CdZn5MgO7 (Cm, no. 8) | r2SCAN+rVV10 | E_f -1.75 eV per atom
SnRbAs (P3m1, no. 156) | HSE06 | computed lowest direct bandgap 0.693 eV
AgPtZrMg (F-43m, no. 216) | PBEsol | density of states within about 0.2 eV of the Fermi energy 0.686 states/eV per atom | average Fermi velocity 4.221 10⁵ m/s | Voigt–Reuss–Hill shear modulus 37.86 GPa | Young's modulus E in the Hill approximation 103.8 GPa | C11 164.2 GPa | C12 118.3 GPa
ZnCuAgGeTe4 (I-4, no. 82), (001) biaxial strain, ε = +1.5% | PBEsol | volume 28.4 Å³ per atom
TaAu4 (I4/m) | PBEsol | softest optical mode frequency at q = 0 (negative if unstable) 81.24 cm⁻¹
NaOsF6 (R-3) | r2SCAN | total magnetic moment per atom 0.38 Bohr magnetons per atom
Rh (P63/mmc) | PBEsol | bulk modulus B_0 296 GPa; vs experiment: Rh (fcc, Fm-3m): bulk modulus = 271 GPa
N2O (Pnma, no. 62) | HSE06+D3 | volume 16.1 Å³ per atom
BiGaO4 (Cmmm, no. 65), strained +4.5% in shear between [100] and [001] | BEEF-vdW (remark: without LO-TO splitting) | maximum zone-center phonon frequency (no LO-TO splitting) 640 cm⁻¹
CaRhNiSi2 (I-4m2), -1.2% uniaxial strain along [110] | r2SCAN | softest optical mode frequency at q = 0 (negative if unstable) 174.9 cm⁻¹
AlNiCuHf (F-43m, no. 216) | SevenNet-l3i5 (machine-learned potential) | volume 14.4 Å³ per atom
AgScF4 (P4/mmm, no. 123) | r2SCAN+D3(BJ)-ATM | volume 12.5 Å³ per atom
Li4OCl2 (I4/mmm, no. 139) | LDA | E_f -2.05 eV per atom
RuNb3 (Fm-3m, no. 225) | HISS | volume 16.3 Å³ per atom
LuBa2O3F (P4/nmm, no. 129) | r2SCAN | m_e* 0.67 m_e
2H-TaS2, +3% strain along the [11-20] axis, no transverse cell relaxation | rVV10 | softest optical mode frequency at q = 0 (negative if unstable) 23.69 cm⁻¹
Zr3N2 (R-3m, no. 166), under 1.5 GPa pressure | PET-OMat-S (machine-learned potential) | volume 14.5 Å³ per atom
Bi4Sn2CdBe (I-4, no. 82) | r2SCAN | crystallographic density D_x 7.204 g cm⁻³ | average nearest-neighbor distance 2.691 angstrom | lattice constant a 6.474 angstrom | c-axis length 13.14 angstrom | d_avg (Bi site to first-shell neighbours) 2.556 angstrom
Ti2CrMn2Fe (C2/m) | MACE-MPA-0 (machine-learned potential) | Voigt–Reuss–Hill shear modulus 63.69 GPa | Young's modulus E in the Hill approximation 170.6 GPa | ν_VRH 0.339 | longitudinal wave velocity of the polycrystalline aggregate 6.263 km s⁻¹ | isotropic aggregate V_S 3.092 km s⁻¹ | Debye temperature Θ_D from the average sound velocity 439.3 K
SnZrS2Te2 (P3m1, no. 156) | r2SCAN+D3(BJ) | C33 26.98 GPa | C44 8.97 GPa | ν_VRH 0.280
LaLiNaCsI6 (R3, no. 146) | PBEsol | volume 41.3 Å³ per atom
CuHgInS3 (P1) | MACE-MPA-0 (machine-learned potential) | maximum zone-centre vibrational frequency of the computational cell 298.8 cm⁻¹
AuRbICl (Cm, no. 8), constrained to the KAuICl lattice | DD-RSH-CAM | computed lowest direct bandgap 6.497 eV
ZnIr2Ge (Fm-3m, no. 225), constrained to the Ni2ZnGe lattice | HSE06 | computed band gap E_g 0.00 eV